Calculated properties

r2SCAN+D3(BJ) predicts that a neutral Li interstitial in LaOH (space group R-3m) (24-atom cell) has a net spin moment of the cell of 1 μB and a largest spin moment on one atom of 0.034 μB.
r2SCAN meta-GGA predicts that a (001) slab of Mg4Pt2Y (space group P42/mnm) (8.9 Å thick film) (remark: doubtful) has a density of states within about 0.2 eV of the Fermi level of 0.487 states/eV per atom.
r2SCAN meta-GGA predicts that a neutral Pd-on-Bi antisite defect (Pd_Bi) in BiCa2Pd3 (space group R-3m) (24-site supercell, all Δμ = 0 relative to the elemental phases) (remark: doubtful) has a defect formation energy of -0.4 eV.
DFT (PBEsol) gives a neutral Sn interstitial (Sn_i) in SSn3Zr5 (space group P63/mcm) (36-site supercell, all Δμ = 0 relative to the elemental phases) a defect formation energy of 5.3 eV.
DFT (PBEsol) predicts that a neutral Ni-on-B antisite defect (Ni_B) in BGaLaNi3 (space group P-31m) (36-site supercell, all Δμ = 0 relative to the elemental phases) has a defect formation energy of 2.0 eV.
r2SCAN meta-GGA gives a Bi-for-Ti substitution (Bi_Ti) in InNTi3 (space group R-3m) (sublattice concentration 1/21) a substitution energy of 4.0 eV.
r2SCAN meta-GGA gives a (100) slab of Sc2Te (space group C2/m) (22.5 Å thick film) (remark: doubtful: it includes the strain energy of another functional's geometry) a surface energy of 0.6 J/m2.
HSE06 hybrid DFT predicts that a (10-10) slab of CaCu2Si (space group R-3m) (4.7 Å thick film) (remark: doubtful: it includes the strain energy of another functional's geometry) has a surface energy of 1.1 J/m2.